Simulation summary

Task: estimate the PW91 result for an ultrathin sheet of InS (in-plane ε_xx = ε_yy = -1%).
Answer: VBM depth below vacuum 5.78 eV